## Rh₃Co₃Nb₂ (Fmmm)
PET-OMat-S (machine-learned potential) results
K0: 217 GPa

## Ca₂PI (R3̄m)
GGA-PBEsol results
K0: 37 GPa

## TaLuO₄ (Cmc2₁)
SevenNet-l3i5 (machine-learned potential) results
K0: 114 GPa

## TaLiN₂ (I4̄2d)
GGA-PBEsol results
K0: 79 GPa

## AlCuNiW (F4̄3m)
EAM (force field) results
K0: 141 GPa

## Al₄GaInN₄P₂ (Cm)
HSE06 hybrid DFT results
K0: 137 GPa

## Ag₃HF₂ (P3̄m1)
DFT-LDA results
K0: 111 GPa

## ZnMgNa₂As₂ (P4̄m2)
GGA-PBEsol results
K0: 44 GPa

## Mn₃Nb₂Ti (P4/mmm)
SevenNet-l3i5 (machine-learned potential) results
K0: 195 GPa

## V₃TaHf₂C₄ (C2)
PET-MAD-S 1.6 (machine-learned potential) results
K0: 193 GPa

## GaMn₃Hf₂ (R3̄m)
HSE06 hybrid DFT results
K0: 179 GPa

## Zn₃Se₂Te (P3m1)
Stillinger-Weber (force field) results
K0: 77 GPa

## Co₂VNbTi₈ (I4/mmm)
GGA-PBEsol results
K0: 144 GPa

## LaCuBN (P4/nmm)
GGA-PBEsol results
K0: 146 GPa

## NbNiTe (P3m1)
r2SCAN+rVV10 results
K0: 117 GPa

## HfCaSe₃ (P1̄)
PET-MAD-S 1.6 (machine-learned potential) results
K0: 33 GPa

## Zn₅S₃TeSe (P1)
MACE-MPA-0 (machine-learned potential) results
K0: 59 GPa

## HgZn₂PI₃ (Pm)
PET-OMAD-S (machine-learned potential) results
K0: 22 GPa

## TaWSe3S (Pm)
rVV10 results
K0: 51 GPa

## MgInF6 (Fm-3m)
PET-MAD-S 1.6 (machine-learned potential) results
K0: 73 GPa

## CuYTeS (Cm)
PET-MAD-S 1.6 (machine-learned potential) results
K0: 65 GPa

## LiNaSe (P4/nmm)
PET-OMat-S (machine-learned potential) results
K0: 29 GPa

## AlB₄P₄Sb (I4̄)
GGA-PBEsol results
K0: 133 GPa

## MgScPtRh (F-43m)
HISS results
K0: 148 GPa

## Li2ScGaSe4 (I-4)
MACE-MPA-0 (machine-learned potential) results
K0: 29 GPa

## Pt₂Ru₄MoTa (I4/mmm)
GGA-PBEsol results
K0: 318 GPa

## Ag4SnSb (C2/m)
GGA-PBEsol results
K0: 85 GPa

## AlGaZn (F4̄3m)
GGA-PBEsol results
K0: 70 GPa

## PbCuTi₂ (P4/mmm)
HSE06 hybrid DFT results
K0: 114 GPa

## ZnTiSc₂C (P4/mmm)
GGA-PBEsol results
K0: 117 GPa

## IrCdRbI₂Br₂Cl₂ (P1)
GGA-PBEsol results
K0: 14 GPa

## K2TiF4Cl2 (C2/m)
PBE0 results
K0: 17 GPa